unsupported (100) nanosheet comprising 6 cationic layers of antipolar Pbca-HfO2, atomic oxygen chemisorbed as peroxide, 1 per side in each 26 Å² surface cell, axes of the 10.0 × 5.2 × 5.0 Å cell
functional: one-shot HSE06 on r2SCAN+rVV10 orbitals and geometries
remark: this method missed its lab check; the k-mesh can miss a band edge
ionization energy from the bulk VBM averaged over both surfaces: 8.70 eV